Relaxed structures from a DFT study of the reaction O-H* + Si2Cl6 → O-Si(SiCl3)Cl2* + HCl (first ligand exchange; SiCl3 = trichlorosilyl) on β-Si3N4(0001) with 6.0 OH and 6.0 NH per nm²

They can include metastable forms, forms that only their symmetry keeps from distorting, and reference structures, such as a clean host or a free molecule. Many lattices were held, and may come from another functional. Learned potentials proposed many of the starting structures, and made any amorphous part.

A slab (6 Cl, 36 H, 60 N, 9 O and 47 Si atoms), relaxed in r2SCAN+rVV10 with the first 60 atoms held:
158
Lattice="13.1581 0 0 -6.5791 11.3953 0 0 0 27.5" pbc="T T F"
H 10.907 0.976 6
H 6.859 1.361 6
H 1.971 1.461 6
H 4.328 4.775 6
H 0.28 5.159 6
H 8.55 5.26 6
H -2.251 8.573 6
H 6.859 8.958 6
H 1.971 9.058 6
H 4.546 1.866 6.36
H -0.657 2.727 6.36
H 9.268 3.005 6.359
H -2.033 5.664 6.36
H 5.922 6.525 6.36
H 2.69 6.803 6.359
H 4.546 9.463 6.36
H -0.657 10.323 6.36
H -3.89 10.602 6.359
N 8.772 0 7.197
Si 10.487 0.212 7.197
Si 7.731 1.378 7.197
Si 1.52 2.207 7.197
N -0.203 2.392 7.197
N 4.609 2.426 7.197
N 8.752 2.779 7.197
N 2.193 3.798 7.197
Si 3.908 4.011 7.197
Si 1.152 5.177 7.197
Si 8.099 6.006 7.197
N -1.97 6.225 7.197
N 6.376 6.19 7.197
N 2.173 6.577 7.197
N -4.386 7.597 7.197
Si -2.672 7.809 7.197
Si 7.731 8.975 7.197
Si 1.52 9.804 7.197
N -0.203 9.989 7.197
N 4.609 10.023 7.197
N -4.406 10.375 7.197
N 4.386 0 8.649
N 10.985 1.02 8.649
N 1.97 1.372 8.649
N 6.782 1.406 8.649
Si 5.059 1.591 8.649
Si -1.152 2.42 8.649
Si 9.251 3.586 8.649
N -2.193 3.798 8.649
N 4.406 4.818 8.649
N 0.203 5.205 8.649
N 8.549 5.171 8.649
Si -1.52 5.39 8.649
Si 5.427 6.218 8.649
Si 2.672 7.384 8.649
N 4.386 7.597 8.649
N -2.173 8.617 8.649
N 1.97 8.969 8.649
N 6.782 9.003 8.649
Si 5.059 9.188 8.649
Si -1.152 10.017 8.649
Si -3.908 11.183 8.649
N 8.772 0 10.119
Si 10.492 0.198 10.097
Si 7.739 1.39 10.098
Si 1.504 2.209 10.097
N -0.221 2.396 10.099
N 4.614 2.409 10.1
N 8.764 2.791 10.099
N 2.193 3.798 10.119
Si 3.913 3.996 10.097
Si 1.161 5.189 10.098
Si 8.084 6.008 10.098
N -1.966 6.207 10.098
N 6.358 6.197 10.099
N 2.186 6.59 10.1
N -4.386 7.597 10.12
Si -2.665 7.796 10.097
Si 7.74 8.988 10.098
Si 1.504 9.806 10.098
N -0.221 9.995 10.1
N 4.615 10.006 10.1
N -4.393 10.389 10.1
N 10.994 0.994 11.548
N 1.943 1.378 11.549
N 4.416 4.796 11.544
N 0.219 5.224 11.547
N 8.52 5.173 11.548
N -2.161 8.591 11.548
N 1.942 8.973 11.549
N 6.799 1.427 11.551
Si 5.079 1.591 11.566
Si -1.166 2.404 11.562
Si 9.241 3.603 11.563
Si -1.502 5.381 11.56
Si 5.414 6.206 11.561
Si 2.664 7.404 11.563
N 6.801 9.025 11.55
Si 5.08 9.186 11.565
Si -1.165 10.004 11.564
Si -3.913 11.203 11.564
N 4.386 0.002 11.663
N 10.962 3.795 11.659
N 4.386 7.599 11.663
Si 10.469 0.223 13.015
Si 7.729 1.359 13.018
Si 1.535 2.221 13.013
N -0.168 2.42 12.965
N 4.569 2.452 12.967
N 8.752 2.736 12.971
Si 3.89 4.026 13.012
Si 1.149 5.159 13.015
Si 8.117 6.017 13.015
N -2.014 6.235 12.962
N 6.414 6.222 12.967
N 2.174 6.534 12.968
Si -2.685 7.812 13.011
Si 7.735 8.957 13.017
Si 1.536 9.816 13.016
N -0.168 10.017 12.971
N 4.571 10.044 12.97
N -4.399 10.332 12.969
N 8.772 0.001 13.138
N 2.193 3.802 13.143
N -4.383 7.597 13.142
H 4.129 1.833 13.65
H 9.524 2.641 13.634
H -0.475 3.131 13.632
H -2.477 5.615 13.629
H 2.946 6.438 13.631
H 6.115 6.946 13.623
H 4.106 9.422 13.635
H -3.635 10.255 13.643
H -0.474 10.727 13.639
H 8.446 4.236 14.246
H 5.268 5.237 14.2
H -1.294 8.982 14.229
H 1.865 0.439 14.25
O 10.922 1.093 14.32
O 6.762 1.301 14.333
O 2.048 1.392 14.32
H 11.843 1.396 14.255
H 6.046 1.955 14.32
O 4.351 4.921 14.297
O 0.172 5.116 14.322
O 8.64 5.186 14.319
H -0.553 5.76 14.259
H 1.869 8.038 14.254
O -2.207 8.658 14.319
O 6.756 8.914 14.322
O 2.063 8.988 14.32
H 6.031 9.559 14.256
Cl -2.796 10.842 16.317
Cl 4.249 2.74 16.571
Si 3.434 1.102 17.46
Cl 1.437 1.363 17.714
Cl 6.422 0.338 19.208
Si 4.461 0.767 19.52
Cl -3.015 10.605 20.47
Cl 4.295 2.448 20.648
